Simulation summary

G0W0@r²SCAN (with r²SCAN's spin-orbit coupling added) gives Zn3Te2I2 (P-4m2) a theoretical smallest direct gap from G0W0 with spin-orbit coupling of 2.92 eV and a theoretical offset of the smallest direct gap above the band gap in G0W0 with SOC of 0.00 eV.
G0W0@r²SCAN (with r²SCAN's spin-orbit coupling added) predicts that Cs2LiLaI6 (I4/m, tetragonal) has a theoretical smallest direct gap from G0W0 with spin-orbit coupling of 5.25 eV and a theoretical offset of the smallest direct gap above the band gap in G0W0 with SOC of 0.00 eV.
G0W0@r²SCAN (with r²SCAN's spin-orbit coupling added) predicts that SrMgH4 (Cmc21, orthorhombic) has a theoretical smallest direct gap from G0W0 with spin-orbit coupling of 5.46 eV and a theoretical offset of the smallest direct gap above the band gap in G0W0 with SOC of 0.55 eV.
G0W0@r²SCAN (with r²SCAN's spin-orbit coupling added) gives CaHgCl4 (P4/nbm, tetragonal) a theoretical smallest direct gap from G0W0 with spin-orbit coupling of 5.02 eV and a theoretical offset of the smallest direct gap above the band gap in G0W0 with SOC of 0.06 eV.
G0W0@r²SCAN (without spin-orbit coupling, for such light atoms) predicts that KF3 (P4/mbm, tetragonal) has a theoretical smallest direct gap from G0W0 with spin-orbit coupling of 6.79 eV and a theoretical offset of the smallest direct gap above the band gap in G0W0 with SOC of 0.00 eV.
G0W0@r²SCAN gives Na3VO4 (trisodium vanadate) (Pmn21, orthorhombic) a theoretical smallest direct gap from G0W0 with spin-orbit coupling of 7.09 eV and a theoretical offset of the smallest direct gap above the band gap in G0W0 with SOC of 0.05 eV.
G0W0@r²SCAN (with r²SCAN's spin-orbit coupling added) predicts that β-CsSiH3 has a theoretical smallest direct gap from G0W0 with spin-orbit coupling of 4.06 eV and a theoretical offset of the smallest direct gap above the band gap in G0W0 with SOC of 0.26 eV.
G0W0@r²SCAN (with r²SCAN's spin-orbit coupling added) predicts that Ra2P2Se6 (R-3m, rhombohedral) has a theoretical smallest direct gap from G0W0 with spin-orbit coupling of 2.62 eV and a theoretical offset of the smallest direct gap above the band gap in G0W0 with SOC of 0.29 eV.